Compound  Space group  Case  Theory  Remark  Relative energy taking the P3m1 atomic ordering with 20% unlike-species pairs as zero [meV atom⁻¹]
MgCdZn2O4  P3m1, trigonal  P3m1 ordered phase, 30% dissimilar pairs  MACE-MPA-0 (machine-learned potential)  -  -5.834
ordered WSe0.5Te1.5  P-3m1, trigonal  P-3m1 ordered phase, 5% dissimilar pairs  PBE+D3(BJ)  -  1.321
Cd2HgZnTe4  P3m1  P3m1 order with 10% unlike pairs  LDA  doubtful: it includes the strain energy of another functional's geometry  -0.282
Cd4SSeTe2  P3m1, trigonal  P3m1 ordered phase, 40% dissimilar pairs  LAK  doubtful: it includes the strain energy of another functional's geometry  2.862
ordered WS1.5Te0.5  P-6m2, hexagonal  P3m1 ordered phase, 15% dissimilar pairs  LDA  -  5.947
ordered ZrSe0.5Te1.5  P-3m1, trigonal  P-3m1 ordered phase, 5% dissimilar pairs  PET-OMat-S (machine-learned potential)  doubtful: it includes the strain energy of another functional's geometry  0.937
Zn4S2SeTe  P3m1, trigonal  P3m1 ordered phase, 10% dissimilar pairs  GGA-PBE  doubtful: it includes the strain energy of another functional's geometry  -1.290
SnSSe  P3m1, trigonal  P3m1 ordered phase, 40% dissimilar pairs  r²SCAN+D3(BJ)  -  2.622
InGaSc2N4  P3m1, trigonal  P3m1 ordered phase, 40% dissimilar pairs  RPBE  doubtful: it includes the strain energy of another functional's geometry  4.152
In4PAs2Sb  P3m1, trigonal  P3m1 ordered phase, 40% dissimilar pairs  r²SCAN  -  -0.135
ordered Cd0.8Hg0.2S  P3m1, trigonal  P3m1 ordered phase, 10% dissimilar pairs  PBE+D3  doubtful: it includes the strain energy of another functional's geometry  -0.378
Cd2Hg3ZnTe6  P3m1, trigonal  P3m1 ordered phase, 30% dissimilar pairs  r²SCAN  -  0.458
ordered MoS1.5Te0.5  P-6m2, hexagonal  P3m1 ordered phase, 15% dissimilar pairs  GGA-PBE  doubtful: it includes the strain energy of another functional's geometry  7.405